{"formula": "SnZnS2", "sg": "#186", "case": "O incorporated on the S sublattice (4-fold site), x_O = 25%", "xc": "r²SCAN+rVV10", "calculated widest gap near the Fermi level [eV]": 0.914, "calculated gap between filled and empty levels [eV]": 0.914}
{"formula": "CuTe2Se2", "sg": "#2", "case": "neutral H interstitial, 30-atom host supercell, chemical potentials taken from the elemental phases", "xc": "DFT (LDA)", "remark": "doubtful: it includes the strain energy of another functional's geometry", "formation energy [eV]": 0.06}
{"formula": "SrCu3O4", "sg": "P4/mmm", "case": "neutral Sr interstitial, 32-atom cell", "xc": "DFT-PBEsol", "largest shift of a host atom [Å]": 0.954}
{"formula": "Mg2VO4", "sg": "Fd-3m", "case": "Ge substituting for Mg, 1 in 8", "xc": "DFT-PBEsol", "density of states within about 0.4 eV of the Fermi level [states/eV per atom]": 0.341, "spin polarisation near the Fermi level [%]": 98.86, "net spin moment of the cell [μB]": 6, "largest spin moment on one atom [μB]": 1.265}
{"formula": "Cd2GeSe4(101) slab", "sg": "#121", "case": "film thickness 10.5 Å", "xc": "DFT-r2SCAN", "ionization potential [eV]": 6.07}
{"formula": "BaZnTiSe4(100) slab", "sg": "#125", "case": "film thickness 16.3 Å", "xc": "vdW-DF-cx", "ionization potential [eV]": 5.82}
{"formula": "VFe2Pt2", "case": "(001) film, about 8 Å thick ({110} on the underlying tetragonal axes), with Ir for the outermost Pt", "xc": "mBEEF", "remark": "doubtful", "density of states within about 0.2 eV of the Fermi level [states/eV per atom]": 0.805, "spin polarisation near the Fermi level [%]": -35.24, "largest spin moment on one atom [μB]": 3.099}
{"formula": "Cd5S4Se(100) slab", "sg": "#82", "case": "film thickness 13.9 Å", "xc": "DFT-HSE06", "mean distance to the nearest neighbour [Å]": 2.472, "distance between the film's outermost nuclei [Å]": 13.72, "shortest distance between two atoms [Å]": 2.329}
{"formula": "ScNiZn4", "sg": "#51", "case": "Mn incorporated on the Sc sublattice, 1 of 4 replaced", "xc": "DFT-PBEsol", "substitution energy [eV]": 2.27}
{"formula": "Ba4Ga2O", "sg": "#11", "case": "Si incorporated on the Ga sublattice (7-fold site), 1 of 8 replaced", "xc": "DFT-HSE06", "density of states within about 0.4 eV of the Fermi level [states/eV per atom]": 0.596}
{"formula": "NiPS(010) slab", "sg": "#14", "case": "film thickness 8.2 Å", "xc": "DFT-PBEsol", "density of states within about 0.2 eV of the Fermi level [states/eV per atom]": 0.392}
{"formula": "Zr2PtSi2Ge", "sg": "Pmn21", "case": "(100) surface, 6.0 Å film", "xc": "DFT-PBEsol", "calculated band gap [eV]": 0.00}
{"formula": "Co3PdPtNi3", "sg": "#69", "xc": "OFR2", "density of states within about 0.4 eV of the Fermi level [states/eV per atom]": 1.107, "spin polarisation near the Fermi level [%]": -68.22, "largest spin moment on one atom [μB]": 1.908}
{"formula": "Ag4Al3(010) slab", "sg": "#8", "case": "film thickness 4.4 Å", "xc": "vdW-DF-cx", "remark": "doubtful: it includes the strain energy of another functional's geometry", "surface energy [J/m2]": 1.34}
{"formula": "RuIr4", "sg": "R-3m", "xc": "PET-OMAD-S (machine-learned potential)", "bulk modulus [GPa]": 374}
{"formula": "Hf3Ti2S10", "case": "2D sheet", "xc": "r²SCAN+D3(BJ)", "calculated widest gap near the Fermi level [eV]": 0.788, "calculated gap between filled and empty levels [eV]": 0.788}
{"formula": "SrAgIn2", "sg": "#63", "xc": "DFT-PBEsol", "density of states within about 0.4 eV of the Fermi level [states/eV per atom]": 0.388}
{"formula": "MoAu2", "sg": "#63", "xc": "WC", "density of states within about 0.4 eV of the Fermi level [states/eV per atom]": 0.839}
{"formula": "Sn5S4Se6", "sg": "#156", "case": "Sb incorporated on the Sn sublattice (site 4 of 5), 1 of 15 replaced", "xc": "r²SCAN+D3(BJ)", "substitution energy [eV]": 1.02}
{"formula": "Fe2CoGe", "sg": "#216", "xc": "r²SCAN+rVV10", "volume [Å³/atom]": 11.4}
{"formula": "Ta2MnCuPt12", "sg": "#139", "xc": "PBEsol+DMFT", "largest lasting moment of a d shell in the paramagnet [μB]": 4.095, "largest instantaneous moment of a d shell [μB]": 4.175}
{"formula": "VMoP2(10-10) slab", "sg": "#164", "case": "film thickness 8.1 Å", "xc": "DFT-r2SCAN", "work function [eV]": 4.81}
{"formula": "TlCdSb", "case": "(010)-oriented film, thickness t ≈ 10 Å", "xc": "DFT-HSE06", "calculated band gap [eV]": 0.51}
{"formula": "AuAg14Bi", "sg": "#38", "case": "neutral Bi antisite on the Ag site (site 5 of 7), 32-atom host supercell, chemical potentials taken from the elemental phases", "xc": "DFT-PBEsol", "formation energy [eV]": 0.25}